Computed values

orthorhombic SrPd2Sb (strontium palladium antimonide) (space group Pnma) by r2SCAN -> interband contribution to ε2 at 3 eV 11, interband contribution to ε2 at 5 eV 5.0
triclinic Ag3Br2Cl2 (space group P-1) by r²SCAN+rVV10 -> formation enthalpy -0.5 eV atom⁻¹